Within PBE0, a vacancy–O defect pair (VCa–OF) in α-CaF2 (remark: O_F–v_Ca(+1) can rearrange into a lower defect; the host may rearrange around O_F–v_Ca(+1); O_F–v_Ca can rearrange into a lower defect) is found to have a transition level above valence band (+2/+1) of 1.08 eV.
P on C's site in LiCa2C3H in P4/mbm (site 4g at 0.36 0.86 0) was studied in r2SCAN with HSE06 band edges, where its transition level above valence band (+1/-1) equals 0.79 eV and its transition level below conduction band (+1/-1) equals 1.21 eV.
Within DFT-HSE06, a Cr-on-Mg substitution (CrMg) in tetragonal Cu2MgO4 in #88 (remark: further charges may be stable) is found to have a transition level above valence band (+2/+1) of 1.18 eV and a transition level below conduction band (+2/+1) of 0.94 eV.
Within r2SCAN+rVV10 with HSE06 band edges, a N-on-Te substitution (NTe) in tetragonal ordered Cd0.5Zn0.5Te in #122 is found to have a transition level above valence band (0/-1) of 0.05 eV and a transition level below conduction band (0/-1) of 1.83 eV.
Within DFT-HSE06, a Sm-on-U substitution (SmU) in tetragonal K2UO4 in #139 (remark: 4f levels left out) is found to have a transition level above valence band (0/-1) of 1.20 eV, a transition level below conduction band (0/-1) of 2.72 eV, a transition level above valence band (-1/-2) of 1.95 eV, a transition level below conduction band (-1/-2) of 1.97 eV, a transition level above valence band (-2/-3) of 3.12 eV and a transition level below conduction band (-2/-3) of 0.80 eV.
A Si-on-Al substitution (SiAl) in sapphire (Al2O3) was studied in DFT-r2SCAN (remark: some electrons of Si_Al(-2) may be the host's own; some electrons of Si_Al(-3) may be the host's own), where its transition level above valence band (-2/-3) equals 7.28 eV.
Within DFT-r2SCAN, a Cu–Sn defect pair (Cu_{i}–Sn_{Hf}) in monoclinic HfO2 in #14 is found to have a transition level above valence band (+3/+2) of 0.36 eV, a transition level above valence band (+2/+1) of 1.70 eV and a transition level above valence band (+1/-1) of 3.40 eV.
Within r2SCAN+rVV10 with HSE06 band edges, C on Sb's site in Ga2SbAs in I-42d is found to have a transition level above valence band (0/-1) of 0.01 eV and a transition level below conduction band (0/-1) of 1.05 eV.